First-principles data

monoclinic RuNd₂LiO₆ in P2₁/c, No. 14; r2SCAN (remark: 4f moments left out); largest atom-resolved magnetic moment 1.56 μ_B; net magnetization 0.00 T; min(E_non-FM) − EFM -16 meV per magnetic atom